Computed values

wilkmanite (Ni3Se4) (C2/m), (001) surface, 15.8 Å film by PBEsol → mean distance to the nearest neighbour 2.333 Å, distance between the film's outermost nuclei 15.08 Å, shortest distance between two atoms 2.244 Å
NbSSe (P-3m1), Cl dopant on a Se site, on 1 of 8 sublattice sites by PBE+D3(BJ) → lattice constant a 3.350 Å, lattice constant c 12.27 Å, mean distance from the doped site to its 3 nearest neighbours 2.565 Å, change in volume per atom -0.079 %
thortveitite-type indium disilicate, (110) face, d_slab = 5.2 Å by PBEsol → surface energy 0.97 J/m²
Li2SeO4 (lithium selenate) (Cmcm) by PBE+D3(BJ) (remark: doubtful: it includes the strain energy of another functional's geometry) → energy of formation -1.44 eV per atom [lab value: Li2SeO4 (R-3): formation enthalpy = -1127.7 kJ/mol, or -1.6697 eV/atom (single crystal, 298.15 K, solution calorimetry)]